Crystal; Space group; Method; Cell volume per atom [Å³/atom]
AsF5Sr2Ti2; R-3m, no. 166; r2SCAN+U; 17.4